First-principles data

PBEsol predicts that MoN (P63/mmc) (-2.4% biaxial strain in the (11-20) plane) (remark: without LO-TO splitting) has a highest optical phonon frequency at Γ of 662 cm-1.
rVV10 gives B₄P₃N (Imm2, orthorhombic) (biaxially strained by +3% in the (010) plane, cell otherwise fixed) (remark: without LO-TO splitting) a highest optical phonon frequency at Γ of 985 cm-1.